Si(111) contacted by Be; DFT (r2SCAN); γ_int: 1.28 J m-2
CdSe(10-10) contacted by TiAl; DFT (r2SCAN); γ_int: 0.180 J m-2
Ru2Si on InAs(001); DFT (r2SCAN); γ_int: 1.23 J m-2
Mo on CdSe(000-1); DFT (r2SCAN); γ_int: 1.16 J m-2
BP(110) contacted by Au; DFT (r2SCAN); γ_int: 1.49 J m-2
Mo on Cd2SeTe(110); DFT (r2SCAN); γ_int: 1.34 J m-2
InGaAs2(110) contacted by NiGa; DFT (r2SCAN); γ_int: 0.928 J m-2
BeTe(001) contacted by CaSi; DFT (r2SCAN); γ_int: -0.672 J m-2
GaP(110) contacted by V3Si; DFT (r2SCAN); γ_int: 0.762 J m-2
InAs(110) contacted by C49-TiSi2; DFT (r2SCAN); γ_int: 0.672 J m-2
GaP(110) contacted by AuGa2; DFT (r2SCAN); γ_int: 0.821 J m-2
Cu on GaP(001); DFT (r2SCAN); γ_int: 1.20 J m-2
BP(110) contacted by NiSb; DFT (r2SCAN); γ_int: 1.51 J m-2
ZnTe(001) contacted by Cu; DFT (r2SCAN); γ_int: 1.06 J m-2
ZnTe(001) contacted by Mo; DFT (r2SCAN); γ_int: 1.57 J m-2
Y on SiGe(110); DFT (r2SCAN); γ_int: -2.41 J m-2
Y3Ge5 on Ge(001); DFT (r2SCAN); γ_int: 0.635 J m-2
BeTe(110) contacted by Pd; DFT (r2SCAN); γ_int: -0.473 J m-2
Si(111) contacted by PdGe; DFT (r2SCAN); γ_int: 0.365 J m-2
ZnS(110) contacted by Tb; DFT (r2SCAN); γ_int: -5.02 J m-2
Si(111) contacted by Er3Si5; DFT (r2SCAN); γ_int: 0.359 J m-2
BaSi on SiGe(110); DFT (r2SCAN); γ_int: 0.410 J m-2
Ge(100) contacted by PtGa2; DFT (r2SCAN); γ_int: 0.798 J m-2
InP(110) contacted by Pd; DFT (r2SCAN); γ_int: -1.95 J m-2